{"formula": "monoclinic hafnium dioxide", "case": "W in an interstitial position, charge +3, spin 1/2, about C1 symmetry, nucleus: O with 1 W at 2.05 Å and 3 Hf at 2.17 to 2.19 Å, 2.05 Å from the atom with the most spin", "xc": "r²SCAN on HSE06 geometries", "remark": "the sign means little, as η is near 1", "¹⁷O quadrupole coupling constant [MHz]": 2.99}